Computed values

Compound	Symmetry	Functional	Nearest neighbours (La–F) [Å]	Nearest neighbours (La–Ir) [Å]
lanthanum iridium fluoride La4Ir2F	#227	DFT-r2SCAN	2.64	2.88